DFT results

ReW₂O₉ [Cmmm], uniaxially strained by -0.75% along [100]; DFT (PBE); longest Re–neighbour distance in the first coordination sphere 1.910 Å; average transverse strain 0.258 %
ReMoTe₄ [C2/m], uniaxially strained by -2.4% along [010]; rev-vdW-DF2; longest Re–neighbour distance in the first coordination sphere 2.972 Å; average transverse strain 1.210 %
Re₂W₂S₄TeSe₃ [Pm], under an applied pressure of 1.5 GPa; PBE+D3(BJ); longest Re–neighbour distance in the first coordination sphere 2.946 Å; volume change -2.644 %
ReSb4 [P-1], -1% biaxial strain in the (100) plane; DFT (PBEsol); longest Re–neighbour distance in the first coordination sphere 2.711 Å; out-of-plane strain ε⊥ for the (100) orientation 0.680 %